First-principles data

Task: estimate the r2SCAN result for tetragonal Ga4Mn4ScZn4 [I4/mmm, tetragonal].
Answer: magnetic moment per atom 0.0 Bohr magnetons per atom

Q: What does r2SCAN give for orthorhombic Cu3Pd2Pm [Imm2, orthorhombic] (remark: 4f moments left out)?
A: The magnetic moment per atom is 0.0 Bohr magnetons per atom.